Calculated properties

When SrCa$_{5}$Zn$_{4}$ in P4/mmm is calculated with r²SCAN, the calculated electronic band gap is 0.00 eV.
When AgCoSe$_{2}$ in C2/m is calculated with r²SCAN, the mean Bader effective charge Q$_{B}$ of Ag is 0.23 e, the mean Bader effective charge Q$_{B}$ of Co is 0.62 e and the mean Bader effective charge Q$_{B}$ of Se is -0.42 e.